monoclinic Zr$_4$NiS$_8$ in #12, (100) surface, 4.2 Å thick layer / HSE06 / calculated band gap: 0.0 eV
monoclinic BaPb$_7$Si$_4$O$_{16}$ in #6 / HSE06 / calculated band gap: 4.2 eV
tetragonal YRu$_4$P$_2$ in #136, (001) surface, 9.4 Å thick layer / HSE06 / calculated band gap: 0.0 eV
Y3Ni2CuAl3, (10-10) film, about 12 Å thick (on the ordered crystal's own axes), with Sc for the outermost Y / HSE06 / calculated band gap: 0.0 eV
cubic ZrRuCoGa in #216 / LDA / calculated band gap: 0.0 eV
monoclinic Au$_8$Sn$_2$SiGeSb$_4$ in #12 / HISS / calculated band gap: 0.0 eV
ramsdellite TiO2 in Pnma / HSE06 / calculated band gap: 4.1 eV; vs experimental value: TiO2 (anatase, I41/amd): band gap = 3.2 eV (bulk value)
Pt4AgCu5 in P4/mmm, (101) surface, 8.1 Å film / HISS / calculated band gap: 0.0 eV
rhombohedral Zr$_4$C$_3$P in #166, (11$\bar{2}$0) surface, 8.4 Å thick layer / HSE06 / calculated band gap: 0.0 eV
tetragonal ZrGeO$_4$ in #125 / LDA / calculated band gap: 3.5 eV
monoclinic ZnCdSiF$_8$ in #8 / HLE17 / calculated band gap: 5.7 eV
tetragonal Mo$_2$RuNi in #139, (100) surface, 7.6 Å thick layer / HSE06 / calculated band gap: 0.0 eV